Ca5Hf4O13 in Cmc21
functional: LDA
remark: not checked against measurements
ε(0) (at 0 K): 23